| formula | theory | energy relative to the R3m structure [meV/atom] |
|---|---|---|
| rock-salt SiC | PET-OMat-S (machine-learned potential) | 753.8 |